DFT results

PBEsol at r2SCAN's lattice predicts that an Al-for-Ga substitution (Al_Ga) in wurtzite GaN (charge state 0, C_3v symmetry) has a mean distance from Al to 4 N neighbours (for the defect's Al) of 1.902 Å.